Calculated properties

- hexagonal PtHfSi in P-62m: GGA-PBEsol enthalpy of formation -1.12 eV atom⁻¹
- hexagonal GaYCO in P63mc: r2SCAN meta-GGA electron effective mass 0.62 m₀
- In2Zn2O5 in P-3m1, on the lattice of Sc2Zn2O5: evGW0@r2SCAN calculated bandgap 2.72 eV [observed: In2Zn2O5 (phase not stated): band gap 2.8 eV (n-type conducting)]
- tetragonal Ga2Rh in P4/mmm: MACE-MPA-0 (machine-learned potential) G_VRH 49.21 GPa, aggregate Young's modulus Y (VRH) 130.0 GPa, elastic modulus C11 224.6 GPa, elastic modulus C12 46.84 GPa, elastic modulus C13 69.93 GPa, elastic modulus C33 277.8 GPa
- tetragonal Be4RbAs3 in P4/mmm: BEEF-vdW θD from elastic constants 351.6 K
- HfTiTa2Si4 in Pmmm, on the lattice of HfTiV2Si4: HSE06 hybrid DFT calculated bandgap 0.00 eV
- orthorhombic Ni4Zr3Si3Ge in Imm2: AM05 near-Fermi-level density of states (DOS, window half-width ≈ 0.4 eV) 0.414 states/eV per atom
- cubic In4LaCa in F-43m: MACE-MPA-0 (machine-learned potential) bulk modulus K 38 GPa